Computed values

elementary step CoCl* + H* → Co* + HCl* on CoSi$_{2}$(111) with Si termination by optB88-vdW//rev-vdW-DF2 (remark: this method puts whole depositions too far uphill) → reaction energy (each species adsorbed separately) 1.02 eV
fluorinated monoclinic ZrO2(-111), with 18.0 F per nm², etch step *ZrF5 + HF(g) → *ZrF5-F + H (on 1 O) (HF splitting its H-F bond), 1.33 nm² supercell by HSE06-D3(BJ)//r2SCAN+rVV10 (remark: not checked against measurements; a surface atom is also pulled from its site; the surface is metastable, as it has a lower form) → reaction energy (from the separated reactants to the product) 0.64 eV
W(110) (clean surface), reaction Hf(NO3)4 → HfN4O12* (with its ring open) at a full inhibitor layer of (dimethylamino)trimethylsilane (bound by SiMe3(NMe2) → SiC5H14N* + ½ H2; 2.0 per nm²), less one molecule per cell,, 1.48 nm² surface unit cell by r2SCAN+rVV10 (remark: not checked against measurements; other bonds change too) → reaction energy (from the separated reactants to the adsorbed products) -20.65 eV
BBB(ads) → B2(ads) + B(ads) on the Ru(10$\bar{1}$5) surface by r2SCAN+rVV10//rev-vdW-DF2 (remark: not checked against measurements) → reaction energy (each species adsorbed separately) -0.04 eV
chlorine loss from adsorbed SiCl$_{3}$F (SiCl$_{3}$F* → SiCl$_{2}$F* + Cl*) on the Mo/Si-terminated (110) slab of tetragonal MoSi$_{2}$ by rev-vdW-DF2 (remark: not checked against measurements) → reaction energy (each species adsorbed separately) -0.37 eV
reaction TaH3Cp2* + H* → TaH3(Cp)* + CpH* on Si-terminated TaSi2(10-12) by rev-vdW-DF2 (remark: this method puts whole depositions too far uphill; the surface itself rearranges) → reaction energy (each species adsorbed separately) -1.23 eV
H-covered Si(001)-(2×1) with rebonded SB step edges, apart from the reacting sites, reaction PH2* + H* → PH* + H2(g) (elimination from an adsorbed fragment; the group's H leaves with the other site's H) at two neighbouring rebonded atoms at a step's foot (Si-PH2 and Si-H), surface cell area 4.73 nm² by RPBE//r2SCAN+rVV10 (remark: not checked against measurements; its electronic state is in doubt; the path's product lies well above the lowest) → reaction energy (to the separated products) 2.16 eV, reaction energy (to the adsorbed products, before desorption) 2.18 eV, desorption energy of the gaseous product -0.01 eV
clean InN (10$\bar{1}$0), reaction Ge (adatom) + In (top layer) → Ge (top layer) + In (adatom) (an adatom's exchange into the top layer), surface cell area 1.61 nm² by rev-vdW-DF2//r2SCAN+rVV10 (remark: not checked against measurements) → reaction energy -1.11 eV